First-principles data

compound & symmetry & theory & formation energy per atom [eV per atom] \\
\hline
Ag$_5$Ba$_6$In & Immm, no. 71 & DFT-r2SCAN & -0.28 \\
(C6H8N4)Cl2 & C2/m & r²SCAN+rVV10 & -0.24 \\
Br$_5$In$_2$LiSr & Cmc2$_1$, no. 36 & r²SCAN+rVV10 & -1.49 \\
InAgPd2Sc4 & R-3m, rhombohedral & DFT-r2SCAN & -0.63 \\
YAsSe4 & P-1 & r²SCAN+rVV10 & -0.89 \\
Cl$_8$Li$_2$NpPb & P$\bar{1}$, no. 2 & r²SCAN+rVV10 & -1.94 \\
SnTi$_4$Zn & C2/m, no. 12 & DFT-r2SCAN & -0.26 \\
NiO$_4$Tl$_2$ & Ima2, no. 46 & r²SCAN+U & -0.80 \\
Cs$_2$I$_7$KMg$_2$ & I4/mmm, no. 139 & r²SCAN+rVV10 & -1.45 \\
ZrAuInGa & Pmmm & DFT-r2SCAN & -0.49 \\
Co$_2$Lu$_2$Pb & Cmmm, no. 65 & DFT-r2SCAN & -0.34 \\
MnPd$_{12}$Sb$_3$ & P4/mmm, no. 123 & DFT-r2SCAN & -0.38 \\
Ag$_5$F$_8$Li & C2, no. 5 & DFT-r2SCAN & -1.49 \\
BFe$_4$La & P6/mmm, no. 191 & DFT-r2SCAN & -0.03 \\
BMgO$_4$Sc & Pmc2$_1$, no. 26 & DFT-r2SCAN & -3.20 \\
Pb2P3O10 & Cm & DFT-r2SCAN & -2.04 \\
CuNi$_8$Pt$_2$ & C2/m, no. 12 & DFT-r2SCAN & -0.02 \\
Bi$_2$TeY$_3$ & P$\bar{3}$m1, no. 164 & r²SCAN+rVV10 & -1.30 \\
RbAgCdBr4 & P21/m & r²SCAN+rVV10 & -1.10 \\
SnTiV$_2$ & P4$_2$/mmc, no. 131 & DFT-r2SCAN & -0.20 \\
La2AgAl4Ge3 & P-4m2 & DFT-r2SCAN & -0.40 \\
Rh$_4$Sn$_3$Y & R$\bar{3}$m, no. 166 & DFT-r2SCAN & -0.59 \\
C$_6$H$_5$Cu$_2$N$_5$ & P2$_1$/c, no. 14 & r²SCAN+rVV10 & 0.06 \\
Fe$_{11}$Ga$_{13}$O$_{32}$ & P$\bar{1}$, no. 2 & r²SCAN+U & -1.91 \\